DFT results

Q: What does LDA+U give for a neutral F$_\text{i}$ center in CrMn$_{3}$S$_{6}$ (space group R$\bar{3}$, no. 148) (30-atom host supercell)?
A: The mean density of states in a window of roughly ±0.4 eV centred on E$_{F}$ is 0.343 states/eV per atom, the spin polarization near the Fermi level is 79.38 %, the total magnetization of the cell is 26.02 Bohr magnetons and the maximum local spin moment is 3.965 Bohr magnetons.

Q: What does LDA give for a Te$_\text{Sb}$ center (next to 3 Al and 1 Ga) in ordered Ga$_{0.25}$Al$_{0.75}$Sb (space group Pmm2, no. 25) (substitution level 1/16)?
A: The computed maximum bandgap in the neighbourhood of the Fermi energy is 0.717 eV and the computed occupied-unoccupied gap is 0.000 eV.

Task: estimate the r²SCAN result for the (0 0 1) surface of Fe$_{2}$Co$_{3}$Pt$_{4}$ (space group C2/m, no. 12) (7.5 Å slab).
Answer: workfunction 4.31 eV

Q: What does PET-MAD-S 1.6 (machine-learned potential) give for RbNa$_{2}$As (space group Pmmn, no. 59) (remark: doubtful: it relaxed to a cell whose proportions differ from the given one's by over 8%)?
A: The V/N is 31.0 Å³/atom.